DFT results

## CrP2 (100) (C2/m, No. 12), 7.1 Å film
GGA-PBEsol results
average DOS within approximately ±0.2 eV of the Fermi level: 0.566 states/eV per atom

## V9Ir (C2/m)
r²SCAN results
shortest nearest-neighbor distance: 2.511 angstrom